Ga3NP2 in I-4m2, neutral N-on-P antisite defect (NP), 30-atom cell, from the pure elements | PET-OMat-S (machine-learned potential) | formation energy 0.25 eV
Ba4Mg2RhCu in P-6m2, neutral Cu vacancy, 32-atom cell, from the pure elements | MACE-MPA-0 (machine-learned potential) | formation energy 0.38 eV
Ga2PtRh3 in P2/m, neutral O interstitial (O_i), 24-atom cell, from the pure elements | DFT-r2SCAN | formation energy 0.77 eV
Al2Ga3In2Sb7 in Imm2, neutral Ga monovacancy (VGa) (site 3 of 3), 28-atom cell, from the pure elements | PET-OMat-S (machine-learned potential) | formation energy 2.21 eV
Cd3Te8Zn5 in R3m, neutral Te monovacancy (VTe) (site 1 of 8), 48-atom cell, from the pure elements | DFT-HSE06 | formation energy 3.26 eV
Cd3MgSe6Zn2 in P3m1, neutral Se monovacancy (VSe) (site 3 of 6), 48-atom cell, from the pure elements | PET-OMat-S (machine-learned potential) | formation energy 2.65 eV
Ba2Ga5InSr3 in P-6m2, neutral Ga monovacancy (VGa) (4-fold site), 33-atom cell, from the pure elements | PET-OMat-S (machine-learned potential) | formation energy 1.48 eV
BaSr2Ag6 in P6/mmm, neutral Sr vacancy, 27-atom cell, from the pure elements | DFT-HSE06 (remark: doubtful: it includes the strain energy of another functional's geometry) | formation energy 2.52 eV
InNi3Se2Sn in R-3m, neutral Sn monovacancy (VSn), 28-atom cell, from the pure elements | DFT-HSE06 (remark: doubtful: it includes the strain energy of another functional's geometry) | formation energy 1.50 eV
Pb7S6Se2Sn in P-1, neutral Pb monovacancy (VPb) (next to 3 S and 3 Se), 32-atom cell, from the pure elements | SevenNet-l3i5 (machine-learned potential) | formation energy 1.28 eV
Co4MgTi3 in R-3m, neutral Ti-on-Mg antisite defect (TiMg), 32-atom cell, from the pure elements | PET-OMat-S (machine-learned potential) | formation energy -0.61 eV
K2Se3Sn in P-1, neutral Se-on-Sn antisite defect (SeSn), 36-atom cell, from the pure elements | mBEEF (remark: doubtful: it includes the strain energy of another functional's geometry) | formation energy 2.21 eV
Mg5LaY2 in I4/mmm, neutral Y vacancy, 40-atom cell, from the pure elements | DFT-PBEsol | formation energy 1.39 eV
Cr2K2O8Sr in R-3m, neutral Sr monovacancy (VSr), 52-atom cell, from the pure elements | DFT-PBEsol (remark: doubtful: the cell's symmetry or starting geometry may have kept it from a lower structure) | formation energy 10.92 eV
Zr2Ti6Si7Ge in Cm, neutral Zr-on-Ti antisite (site 5 of 5), 32-atom cell, from the pure elements | DFT-r2SCAN | formation energy -0.37 eV
Se3Sn2 in Cc, neutral Sn monovacancy (VSn) (4-fold site), 30-atom cell, Se-rich | DFT-HSE06 (remark: doubtful: it includes the strain energy of another functional's geometry) | formation energy 0.66 eV